CsSrI3 (space group Cmcm)
functional: DFT-HSE06
calculated least direct gap: 4.91 eV

In$_2$SbP (space group I$\bar{4}$2d, tetragonal)
functional: DFT-HSE06
calculated least direct gap: 0.76 eV

Sr$_2$Sc$_7$Hf$_2$In$_3$C$_2$O$_2$N (space group P4mm, tetragonal)
functional: DFT-r2SCAN
magnetic moment: 0.00 μB/atom

BaCaSiO$_4$ (space group P2$_1$2$_1$2$_1$, orthorhombic)
functional: DFT-r2SCAN
shear modulus: 41 GPa
Young's modulus: 104 GPa

LuSBr (space group Pmmn, orthorhombic)
functional: DFT-HSE06
magnetic moment: 0.00 μB/atom

GePH (space group R3m)
functional: HSE06+D3
magnetic moment: 0.00 μB/atom

LiBaAl$_3$N$_4$ (space group I4$_1$/a, tetragonal)
functional: DFT-r2SCAN
bulk modulus: 135 GPa

Y2GaS (space group Cmcm)
functional: r2SCAN+rVV10
magnetic moment: 0.00 μB/atom

copper pyrovanadate (space group C2, monoclinic)
functional: r2SCAN+U+rVV10
calculated least direct gap: 2.05 eV

NaTh$_2$S$_3$ (space group P6$_3$/mmc, hexagonal)
functional: DFT-r2SCAN
largest atomic moment: 0.16 μB
magnetisation: 0.00 T
size of the spin polarisation at Fermi level: 0.00 %
lead of parallel spins over the best other order: -4 meV per magnetic atom

Ti$_{23}$S$_{25}$ (space group Pm, monoclinic)
functional: DFT-r2SCAN
remark: the magnetic order is undecided
magnetic moment: 0.03 μB/atom

Ta$_2$PtSe$_7$ (space group C2/m, monoclinic)
functional: r2SCAN+rVV10
shear modulus: 24 GPa
Young's modulus: 59 GPa

FeTiN$_2$ (space group R3m, rhombohedral)
functional: DFT-r2SCAN
formation energy: -0.99 eV/atom

Ni$_8$GaAl (space group P4/mmm, tetragonal)
functional: DFT-r2SCAN
density: 8.60 g/cm³
energy above competing phases: 7 meV/atom
cohesive energy: 4.64 eV/atom
states at Fermi level: 0.68 per eV per atom

ZrZnGa$_{22}$As$_{24}$ (space group P1, triclinic)
functional: DFT-r2SCAN
magnetic moment: 0.00 μB/atom

Li$_2$U$_3$V$_2$O$_{15}$ (space group I4$_1$/amd, tetragonal)
functional: DFT-r2SCAN
magnetic moment: 0.00 μB/atom